When NH3 adsorbed on Ru(0001) precovered with 1.9 (Cp) per nm² (1.59 nm² cell) is calculated with rev-vdW-DF2 (remark: this method missed its lab check on clean surfaces; the clean surface's cell may differ in width), the change in adsorption energy from the clean surface (positive if weaker) is 0.37 eV.